Relaxed structures from a DFT study of Ru(C2H5)Cp(CO)2 adsorbed on Ru(0001) precovered with 7.5 CO per nm²

They can include metastable forms and reference structures, such as a clean host or a free molecule. Learned potentials proposed many of the starting structures, and made any amorphous part.

A slab (C21H10O14Ru101), relaxed in rev-vdW-DF2 with the first 50 atoms held:
146
Lattice="13.5531 0 0 -6.7765 11.7373 0 0 0 27.5" pbc="T T F"
Ru 0 1.565 6
Ru 2.711 1.565 6
Ru 5.421 1.565 6
Ru 8.132 1.565 6
Ru 10.842 1.565 6
Ru -1.355 3.912 6
Ru 1.355 3.912 6
Ru 4.066 3.912 6
Ru 6.777 3.912 6
Ru 9.487 3.912 6
Ru -2.711 6.26 6
Ru 0 6.26 6
Ru 2.711 6.26 6
Ru 5.421 6.26 6
Ru 8.132 6.26 6
Ru -4.066 8.607 6
Ru -1.355 8.607 6
Ru 1.355 8.607 6
Ru 4.066 8.607 6
Ru 6.776 8.607 6
Ru -5.421 10.955 6
Ru -2.711 10.955 6
Ru 0 10.955 6
Ru 2.711 10.955 6
Ru 5.421 10.955 6
Ru 1.355 0.782 8.138
Ru 4.066 0.782 8.138
Ru 6.777 0.782 8.138
Ru 9.487 0.782 8.138
Ru 12.198 0.782 8.138
Ru 0 3.13 8.138
Ru 2.711 3.13 8.138
Ru 5.421 3.13 8.138
Ru 8.132 3.13 8.138
Ru 10.843 3.13 8.138
Ru -1.355 5.477 8.138
Ru 1.355 5.477 8.138
Ru 4.066 5.477 8.138
Ru 6.777 5.477 8.138
Ru 9.487 5.477 8.138
Ru -2.711 7.825 8.138
Ru 0 7.825 8.138
Ru 2.711 7.825 8.138
Ru 5.421 7.825 8.138
Ru 8.132 7.825 8.138
Ru -4.066 10.172 8.138
Ru -1.355 10.172 8.138
Ru 1.355 10.172 8.138
Ru 4.066 10.172 8.138
Ru 6.777 10.172 8.138
Ru 10.838 1.563 10.243
Ru -1.357 3.917 10.243
Ru 6.782 3.92 10.236
Ru 8.128 6.247 10.235
Ru -0.001 6.252 10.224
Ru 5.436 6.253 10.246
Ru 1.366 8.604 10.248
Ru 6.766 8.605 10.248
Ru 2.716 10.957 10.228
Ru 0.029 1.547 10.287
Ru 2.704 1.534 10.285
Ru 8.129 1.549 10.253
Ru 5.442 1.555 10.263
Ru 1.357 3.919 10.254
Ru 4.062 3.915 10.252
Ru 9.491 3.909 10.271
Ru -2.698 6.269 10.254
Ru 2.712 6.269 10.285
Ru -4.049 8.592 10.258
Ru -1.36 8.616 10.263
Ru 4.062 8.598 10.296
Ru -5.401 10.972 10.275
Ru -2.722 10.96 10.287
Ru -0.014 10.957 10.265
Ru 5.418 10.95 10.252
Ru 10.878 3.108 12.29
Ru 2.714 3.156 12.318
Ru 6.75 10.149 12.314
Ru -1.379 10.181 12.334
Ru 4.113 0.766 12.405
Ru 6.773 0.772 12.367
Ru 9.503 0.774 12.366
Ru 12.163 0.787 12.417
Ru 5.432 3.118 12.373
Ru -0.026 3.156 12.412
Ru 8.14 3.154 12.443
Ru -1.345 5.465 12.369
Ru 1.354 5.481 12.37
Ru 6.784 5.47 12.383
Ru 9.469 5.456 12.443
Ru -2.706 7.832 12.362
Ru 0.011 7.806 12.41
Ru 5.435 7.824 12.44
Ru 8.136 7.812 12.368
Ru 2.688 7.855 12.393
Ru -4.039 10.128 12.405
Ru 1.353 10.18 12.41
Ru 4.054 10.196 12.366
Ru 1.37 0.77 12.518
Ru 4.058 5.461 12.452
C 8.275 1.639 13.826
C -2.705 6.137 13.821
C 4.192 8.73 13.832
C 5.44 6.143 13.87
C 2.809 1.635 13.97
C 8.469 4.494 13.998
C 2.692 5.619 13.96
C -5.413 10.752 13.965
C 11.72 0.647 14.261
C 5.527 3.118 14.274
C -0.17 3.603 14.254
C 0.105 7.53 14.283
C 8.121 7.677 14.264
C 1.412 10.253 14.302
O 2.774 2.797 14.421
O 7.097 10.236 14.418
H -1.34 9.622 14.619
Ru -3.812 11.585 14.792
O 8.185 1.474 15.004
O -2.619 6.338 14.994
O 4.049 8.753 15.012
O 2.575 5.68 15.129
O 5.55 6.158 15.051
H 0.622 1.188 15.226
O 8.398 4.536 15.173
H 5.956 0.472 15.279
C -1.933 10.255 15.286
O 11.489 0.584 15.395
O 5.586 3.107 15.426
O -0.259 3.833 15.386
O 0.146 7.405 15.431
O 8.128 7.597 15.415
O 1.425 10.287 15.456
C -1.64 11.603 15.655
C 1.251 0.733 15.995
H -3.474 8.801 16.034
C -3.038 9.796 16.066
H -6.038 11.577 16.369
C 4.188 0.264 16.631
H 2.145 2.592 16.726
C -3.445 10.869 16.898
H 4.16 1.232 17.12
C 1.558 1.735 17.082
H 0.593 2.142 17.432
H -4.237 10.825 17.639
H 2.055 1.299 17.96

A slab (C21H10O14Ru101), relaxed in rev-vdW-DF2 with the first 50 atoms held:
146
Lattice="13.5531 0 0 -6.7765 11.7373 0 0 0 27.5" pbc="T T F"
Ru 0 1.565 6
Ru 2.711 1.565 6
Ru 5.421 1.565 6
Ru 8.132 1.565 6
Ru 10.842 1.565 6
Ru -1.355 3.912 6
Ru 1.355 3.912 6
Ru 4.066 3.912 6
Ru 6.777 3.912 6
Ru 9.487 3.912 6
Ru -2.711 6.26 6
Ru 0 6.26 6
Ru 2.711 6.26 6
Ru 5.421 6.26 6
Ru 8.132 6.26 6
Ru -4.066 8.607 6
Ru -1.355 8.607 6
Ru 1.355 8.607 6
Ru 4.066 8.607 6
Ru 6.776 8.607 6
Ru -5.421 10.955 6
Ru -2.711 10.955 6
Ru 0 10.955 6
Ru 2.711 10.955 6
Ru 5.421 10.955 6
Ru 1.355 0.782 8.138
Ru 4.066 0.782 8.138
Ru 6.777 0.782 8.138
Ru 9.487 0.782 8.138
Ru 12.198 0.782 8.138
Ru 0 3.13 8.138
Ru 2.711 3.13 8.138
Ru 5.421 3.13 8.138
Ru 8.132 3.13 8.138
Ru 10.843 3.13 8.138
Ru -1.355 5.477 8.138
Ru 1.355 5.477 8.138
Ru 4.066 5.477 8.138
Ru 6.777 5.477 8.138
Ru 9.487 5.477 8.138
Ru -2.711 7.825 8.138
Ru 0 7.825 8.138
Ru 2.711 7.825 8.138
Ru 5.421 7.825 8.138
Ru 8.132 7.825 8.138
Ru -4.066 10.172 8.138
Ru -1.355 10.172 8.138
Ru 1.355 10.172 8.138
Ru 4.066 10.172 8.138
Ru 6.777 10.172 8.138
Ru -1.37 3.917 10.228
Ru -2.712 6.264 10.25
Ru -4.067 8.602 10.249
Ru -1.36 8.604 10.227
Ru 6.779 8.609 10.236
Ru -2.718 10.957 10.247
Ru 0.002 1.561 10.267
Ru 2.714 1.565 10.269
Ru 5.415 1.565 10.252
Ru 8.121 1.572 10.269
Ru 10.854 1.575 10.275
Ru 1.348 3.921 10.253
Ru 4.071 3.897 10.269
Ru 6.786 3.918 10.27
Ru 9.493 3.899 10.263
Ru 0.009 6.269 10.253
Ru 2.716 6.253 10.277
Ru 5.412 6.263 10.275
Ru 8.131 6.268 10.265
Ru 1.341 8.606 10.271
Ru 4.085 8.604 10.259
Ru 2.706 10.925 10.266
Ru -5.417 10.951 10.266
Ru 0.006 10.964 10.251
Ru 5.4 10.958 10.268
Ru 6.762 0.805 12.311
Ru 12.206 0.761 12.326
Ru 8.132 3.094 12.333
Ru 1.355 5.464 12.324
Ru 6.776 5.484 12.334
Ru 1.355 0.769 12.359
Ru 4.126 0.793 12.373
Ru -0.026 3.1 12.384
Ru 5.411 3.123 12.424
Ru 10.81 3.116 12.376
Ru 2.714 3.191 12.363
Ru 4.037 5.436 12.355
Ru -1.343 5.454 12.415
Ru 9.476 5.454 12.41
Ru -2.682 7.817 12.386
Ru 0.013 7.815 12.372
Ru 5.42 7.835 12.367
Ru 8.091 7.82 12.405
Ru -4.059 10.171 12.386
Ru -1.308 10.205 12.435
Ru 1.343 10.2 12.373
Ru 4.062 10.179 12.405
Ru 6.74 10.204 12.426
Ru 9.484 0.8 12.477
Ru 2.698 7.79 12.483
C 3.034 1.791 13.873
C 4.092 8.253 13.886
C 2.591 11.072 13.874
C 9.797 2.088 13.968
C 1.364 7.628 13.97
C -0.398 2.482 14.146
C 5.688 4.195 14.102
C -1.097 5.282 14.279
C 9.4 5.258 14.296
C -2.511 7.79 14.279
C 7.71 7.785 14.266
C -3.976 10.277 14.286
C -0.844 10.307 14.268
C 6.472 10.607 14.264
O 2.081 1.123 14.378
O 6.527 5.008 14.498
H 5.736 1.298 14.608
Ru 4.028 3.383 14.823
O 2.573 10.876 15.045
O 9.811 2.278 15.134
H 1.401 4.888 15.136
O 1.178 7.582 15.137
O 4.264 8.377 15.058
O -0.566 2.191 15.259
O -0.965 5.203 15.428
O 9.355 5.151 15.444
O -2.43 7.78 15.431
O 7.508 7.754 15.404
O -3.939 10.328 15.438
O -0.597 10.348 15.4
O 6.347 10.831 15.392
C 5.373 1.748 15.547
H 3.684 6.315 15.498
C 2.274 4.568 15.693
H 7.207 2.88 15.926
C 3.478 5.318 15.873
H 4.706 1.02 16.029
C 6.549 2.144 16.409
C 2.389 3.349 16.427
H 1.643 2.559 16.472
H 7.163 1.245 16.598
C 4.349 4.545 16.706
H 5.346 4.841 17.025
C 3.662 3.339 17.057
H 6.263 2.545 17.393
H 4.041 2.55 17.699

A slab (C21H10O14Ru101), relaxed in rev-vdW-DF2 with the first 50 atoms held:
146
Lattice="13.5531 0 0 -6.7765 11.7373 0 0 0 27.5" pbc="T T F"
Ru 0 1.565 6
Ru 2.711 1.565 6
Ru 5.421 1.565 6
Ru 8.132 1.565 6
Ru 10.842 1.565 6
Ru -1.355 3.912 6
Ru 1.355 3.912 6
Ru 4.066 3.912 6
Ru 6.777 3.912 6
Ru 9.487 3.912 6
Ru -2.711 6.26 6
Ru 0 6.26 6
Ru 2.711 6.26 6
Ru 5.421 6.26 6
Ru 8.132 6.26 6
Ru -4.066 8.607 6
Ru -1.355 8.607 6
Ru 1.355 8.607 6
Ru 4.066 8.607 6
Ru 6.776 8.607 6
Ru -5.421 10.955 6
Ru -2.711 10.955 6
Ru 0 10.955 6
Ru 2.711 10.955 6
Ru 5.421 10.955 6
Ru 1.355 0.782 8.138
Ru 4.066 0.782 8.138
Ru 6.777 0.782 8.138
Ru 9.487 0.782 8.138
Ru 12.198 0.782 8.138
Ru 0 3.13 8.138
Ru 2.711 3.13 8.138
Ru 5.421 3.13 8.138
Ru 8.132 3.13 8.138
Ru 10.843 3.13 8.138
Ru -1.355 5.477 8.138
Ru 1.355 5.477 8.138
Ru 4.066 5.477 8.138
Ru 6.777 5.477 8.138
Ru 9.487 5.477 8.138
Ru -2.711 7.825 8.138
Ru 0 7.825 8.138
Ru 2.711 7.825 8.138
Ru 5.421 7.825 8.138
Ru 8.132 7.825 8.138
Ru -4.066 10.172 8.138
Ru -1.355 10.172 8.138
Ru 1.355 10.172 8.138
Ru 4.066 10.172 8.138
Ru 6.777 10.172 8.138
Ru 8.124 1.564 10.244
Ru 10.844 1.578 10.242
Ru -1.366 3.898 10.236
Ru -2.704 6.272 10.236
Ru 0.022 6.262 10.244
Ru -4.064 8.591 10.245
Ru -1.362 8.609 10.241
Ru 4.068 8.614 10.246
Ru 6.784 8.6 10.232
Ru 2.728 10.945 10.25
Ru -0.003 1.559 10.265
Ru 2.722 1.574 10.263
Ru 5.428 1.567 10.261
Ru 1.355 3.917 10.257
Ru 4.07 3.887 10.273
Ru 6.796 3.906 10.27
Ru 9.498 3.899 10.26
Ru 2.717 6.256 10.279
Ru 5.414 6.263 10.264
Ru 8.128 6.267 10.274
Ru 1.354 8.611 10.257
Ru 5.421 10.943 10.307
Ru -5.428 10.952 10.261
Ru -2.702 10.954 10.258
Ru -0.006 10.956 10.251
Ru 1.377 0.771 12.348
Ru 6.779 0.788 12.316
Ru 4.056 5.439 12.342
Ru 1.362 5.477 12.345
Ru 6.761 5.47 12.325
Ru 4.138 0.771 12.37
Ru 9.519 0.782 12.421
Ru 12.212 0.762 12.388
Ru -0.02 3.114 12.411
Ru 5.427 3.118 12.428
Ru 8.134 3.091 12.364
Ru 10.85 3.138 12.37
Ru 2.729 3.2 12.386
Ru -1.33 5.46 12.371
Ru 9.508 5.498 12.418
Ru -2.717 7.813 12.403
Ru 0.021 7.809 12.434
Ru 2.694 7.795 12.437
Ru -4.067 10.171 12.384
Ru -1.357 10.212 12.364
Ru 1.348 10.217 12.405
Ru 4.042 10.179 12.373
Ru 6.793 10.191 12.392
Ru 5.432 7.825 12.459
Ru 8.151 7.803 12.459
C 9.475 3.996 13.81
C -1.343 8.559 13.826
C 3.036 1.762 13.874
C 1.358 7.293 13.94
C 4.033 8.424 13.874
C 9.374 6.928 13.957
C 6.767 8.056 13.998
C 6.1 11.299 13.955
C 5.761 4.132 14.13
C -0.314 2.76 14.247
C 9.872 0.885 14.286
C -1.318 5.523 14.277
C -4.136 10.12 14.291
C 1.23 10.348 14.298
O 2.077 1.102 14.373
O 6.566 4.985 14.501
H 5.697 1.078 14.58
Ru 4.113 3.28 14.852
O 9.437 3.834 14.99
O 3.986 8.701 15.031
O -1.398 8.763 14.996
O 9.466 6.95 15.132
O 1.33 7.148 15.116
O 6.072 11.31 15.131
O 6.804 8.147 15.17
H 1.459 4.664 15.252
O 10.063 0.929 15.425
O -0.454 2.592 15.386
O -1.309 5.568 15.428
O -4.177 10.087 15.441
O 1.15 10.405 15.448
C 5.417 1.587 15.522
H 3.688 6.205 15.478
H 7.344 2.599 15.711
C 2.369 4.401 15.78
C 3.545 5.209 15.888
H 4.746 0.909 16.068
C 6.662 1.964 16.292
H 7.216 1.042 16.545
C 2.574 3.205 16.534
H 1.867 2.385 16.63
C 4.486 4.496 16.701
H 5.482 4.841 16.967
C 3.871 3.272 17.11
H 6.46 2.482 17.241
H 4.317 2.519 17.752

A slab (C21H10O14Ru101), relaxed in rev-vdW-DF2 with the first 50 atoms held:
146
Lattice="13.5531 0 0 -6.7765 11.7373 0 0 0 27.5" pbc="T T F"
Ru 0 1.565 6
Ru 2.711 1.565 6
Ru 5.421 1.565 6
Ru 8.132 1.565 6
Ru 10.842 1.565 6
Ru -1.355 3.912 6
Ru 1.355 3.912 6
Ru 4.066 3.912 6
Ru 6.777 3.912 6
Ru 9.487 3.912 6
Ru -2.711 6.26 6
Ru 0 6.26 6
Ru 2.711 6.26 6
Ru 5.421 6.26 6
Ru 8.132 6.26 6
Ru -4.066 8.607 6
Ru -1.355 8.607 6
Ru 1.355 8.607 6
Ru 4.066 8.607 6
Ru 6.776 8.607 6
Ru -5.421 10.955 6
Ru -2.711 10.955 6
Ru 0 10.955 6
Ru 2.711 10.955 6
Ru 5.421 10.955 6
Ru 1.355 0.782 8.138
Ru 4.066 0.782 8.138
Ru 6.777 0.782 8.138
Ru 9.487 0.782 8.138
Ru 12.198 0.782 8.138
Ru 0 3.13 8.138
Ru 2.711 3.13 8.138
Ru 5.421 3.13 8.138
Ru 8.132 3.13 8.138
Ru 10.843 3.13 8.138
Ru -1.355 5.477 8.138
Ru 1.355 5.477 8.138
Ru 4.066 5.477 8.138
Ru 6.777 5.477 8.138
Ru 9.487 5.477 8.138
Ru -2.711 7.825 8.138
Ru 0 7.825 8.138
Ru 2.711 7.825 8.138
Ru 5.421 7.825 8.138
Ru 8.132 7.825 8.138
Ru -4.066 10.172 8.138
Ru -1.355 10.172 8.138
Ru 1.355 10.172 8.138
Ru 4.066 10.172 8.138
Ru 6.777 10.172 8.138
Ru 5.431 1.562 10.248
Ru 10.847 1.554 10.234
Ru 6.769 3.927 10.238
Ru 9.499 3.902 10.224
Ru -0.007 6.271 10.234
Ru 5.429 6.252 10.248
Ru -4.071 8.598 10.243
Ru 1.376 8.598 10.25
Ru 4.044 8.589 10.248
Ru 6.766 8.624 10.232
Ru 2.715 1.547 10.278
Ru 0.006 1.562 10.298
Ru 8.129 1.558 10.252
Ru -1.354 3.907 10.278
Ru 1.353 3.906 10.253
Ru 4.057 3.912 10.251
Ru -2.707 6.254 10.265
Ru 2.71 6.282 10.252
Ru 8.121 6.261 10.285
Ru -1.356 8.617 10.278
Ru -5.409 10.962 10.266
Ru -2.734 10.977 10.27
Ru -0.001 10.957 10.288
Ru 2.712 10.959 10.261
Ru 5.424 10.972 10.255
Ru 0.025 3.112 12.322
Ru 2.704 3.163 12.315
Ru 6.771 5.457 12.323
Ru -1.414 10.221 12.337
Ru 6.754 10.166 12.312
Ru 4.098 0.77 12.401
Ru 6.772 0.759 12.363
Ru 9.469 0.773 12.44
Ru 12.232 0.77 12.361
Ru 5.447 3.129 12.402
Ru 8.141 3.181 12.383
Ru -1.364 5.468 12.405
Ru 1.322 5.463 12.391
Ru 4.06 5.494 12.399
Ru 9.468 5.493 12.38
Ru -2.699 7.83 12.404
Ru -0.032 7.819 12.442
Ru 2.709 7.823 12.384
Ru 5.457 7.801 12.39
Ru 8.164 7.795 12.354
Ru -4.038 10.14 12.404
Ru 4.082 10.148 12.385
Ru 1.35 10.211 12.438
Ru 1.355 0.789 12.498
Ru 10.861 3.143 12.467
C 10.797 1.584 13.847
C 1.264 8.653 13.845
C 9.141 6.845 13.905
C 1.409 11.713 13.916
C 2.712 1.698 13.96
C -2.1 4.344 14.001
C -1.347 7.412 13.955
C -5.383 10.637 13.955
C 5.936 7.594 14.221
C 5.517 3.109 14.286
C 8.406 3.408 14.258
C 0.97 5.309 14.256
C 3.87 5.608 14.286
C 4.156 10.106 14.29
O 2.692 2.86 14.425
O 7.149 10.089 14.42
H -1.305 9.864 14.784
Ru -3.908 11.651 14.791
H 0.407 1.149 15.019
O 11.046 1.403 14.998
O 1.464 8.551 15.016
O 8.042 0.082 15.091
O 9.166 6.876 15.089
O -1.427 7.357 15.134
O -2.064 4.412 15.175
O 6.178 7.473 15.346
O 5.543 3.108 15.444
O 8.543 3.519 15.399
O 0.794 5.216 15.393
O 3.775 5.66 15.435
O 4.196 10.089 15.44
C -2 10.429 15.408
H 5.76 0.699 15.508
C 4.953 0.046 15.817
C 1.014 0.754 15.845
H -3.523 8.877 15.989
C -3.139 9.891 16.087
H -6.248 11.581 16.212
H 1.78 2.668 16.587
C 3.909 0.371 16.721
C 1.191 1.802 16.916
C -3.676 10.924 16.899
H 3.785 1.326 17.221
H 0.184 2.185 17.167
H -4.527 10.823 17.567
H 1.622 1.408 17.848

A slab (C21H10O14Ru101), relaxed in rev-vdW-DF2 with the first 50 atoms held:
146
Lattice="13.5531 0 0 -6.7765 11.7373 0 0 0 27.5" pbc="T T F"
Ru 0 1.565 6
Ru 2.711 1.565 6
Ru 5.421 1.565 6
Ru 8.132 1.565 6
Ru 10.842 1.565 6
Ru -1.355 3.912 6
Ru 1.355 3.912 6
Ru 4.066 3.912 6
Ru 6.777 3.912 6
Ru 9.487 3.912 6
Ru -2.711 6.26 6
Ru 0 6.26 6
Ru 2.711 6.26 6
Ru 5.421 6.26 6
Ru 8.132 6.26 6
Ru -4.066 8.607 6
Ru -1.355 8.607 6
Ru 1.355 8.607 6
Ru 4.066 8.607 6
Ru 6.776 8.607 6
Ru -5.421 10.955 6
Ru -2.711 10.955 6
Ru 0 10.955 6
Ru 2.711 10.955 6
Ru 5.421 10.955 6
Ru 1.355 0.782 8.138
Ru 4.066 0.782 8.138
Ru 6.777 0.782 8.138
Ru 9.487 0.782 8.138
Ru 12.198 0.782 8.138
Ru 0 3.13 8.138
Ru 2.711 3.13 8.138
Ru 5.421 3.13 8.138
Ru 8.132 3.13 8.138
Ru 10.843 3.13 8.138
Ru -1.355 5.477 8.138
Ru 1.355 5.477 8.138
Ru 4.066 5.477 8.138
Ru 6.777 5.477 8.138
Ru 9.487 5.477 8.138
Ru -2.711 7.825 8.138
Ru 0 7.825 8.138
Ru 2.711 7.825 8.138
Ru 5.421 7.825 8.138
Ru 8.132 7.825 8.138
Ru -4.066 10.172 8.138
Ru -1.355 10.172 8.138
Ru 1.355 10.172 8.138
Ru 4.066 10.172 8.138
Ru 6.777 10.172 8.138
Ru 1.376 8.605 10.249
Ru 0.014 1.554 10.269
Ru 2.7 1.567 10.267
Ru 5.438 1.577 10.264
Ru 8.143 1.559 10.261
Ru 10.839 1.578 10.269
Ru -1.373 3.908 10.264
Ru 1.392 3.92 10.275
Ru 4.068 3.893 10.276
Ru 6.764 3.928 10.257
Ru 9.497 3.902 10.254
Ru 0.011 6.24 10.266
Ru -2.692 6.263 10.256
Ru 2.697 6.269 10.268
Ru 5.444 6.265 10.268
Ru 8.122 6.252 10.257
Ru -4.067 8.591 10.251
Ru -1.353 8.622 10.256
Ru 4.064 8.582 10.252
Ru 6.791 8.609 10.266
Ru -0.01 10.948 10.267
Ru 5.427 10.947 10.26
Ru -5.414 10.969 10.27
Ru -2.696 10.953 10.252
Ru 2.714 10.967 10.251
Ru 6.799 0.786 12.315
Ru 5.44 3.142 12.32
Ru -1.358 5.48 12.311
Ru 1.365 5.485 12.321
Ru 6.789 5.46 12.318
Ru -2.702 7.817 12.306
Ru 2.725 7.821 12.323
Ru -1.348 10.148 12.322
Ru 1.363 0.771 12.371
Ru 4.114 0.788 12.414
Ru 9.481 0.776 12.377
Ru 12.239 0.764 12.443
Ru 2.722 3.123 12.38
Ru 8.105 3.124 12.431
Ru 10.846 3.138 12.386
Ru 0.012 3.17 12.407
Ru 4.089 5.501 12.426
Ru 9.519 5.491 12.438
Ru 0.003 7.799 12.438
Ru 5.416 7.814 12.374
Ru 8.17 7.801 12.378
Ru -4.012 10.146 12.421
Ru 4.042 10.136 12.396
Ru 1.344 10.194 12.433
Ru 6.795 10.188 12.448
C 10.904 1.513 13.815
C 6.812 8.618 13.804
C 6.691 11.729 13.923
C 4.647 0.82 14.227
C 7.946 2.948 14.312
C -0.209 3.484 14.264
C 9.659 5.644 14.32
C 4.109 5.819 14.289
C -0.033 7.552 14.316
C -3.875 10.011 14.305
C 3.975 9.961 14.294
C 0.993 10.557 14.263
O 2.773 3.125 14.694
O 10.739 1.597 14.993
O 6.821 8.431 14.983
O 0.094 0.076 15.094
O 4.952 0.82 15.349
O -0.377 3.655 15.396
O 4.11 6.025 15.43
O 3.958 9.873 15.444
O 0.794 10.75 15.389
O 7.865 2.833 15.459
O 9.742 5.73 15.471
O -0.056 7.407 15.464
O -3.798 9.938 15.457
C 2.678 3.004 15.867
H 5.426 3.572 16.433
H -5.154 11.73 16.855
C 5.447 3.56 17.533
C 1.929 0.541 17.74
Ru 2.454 2.773 17.671
H 4.165 0.273 17.753
H 5.692 2.531 17.837
H 6.289 4.204 17.848
C 1.42 4.326 17.775
H 3.926 5.076 17.764
O 0.78 5.283 17.869
C 4.143 4.063 18.121
C 3.276 0.696 18.212
H -0.019 1.297 18.542
C 1.062 1.227 18.631
H 4.178 4.103 19.219
C 3.229 1.469 19.406
C 1.873 1.816 19.664
H 4.087 1.775 19.998
H 1.511 2.401 20.505
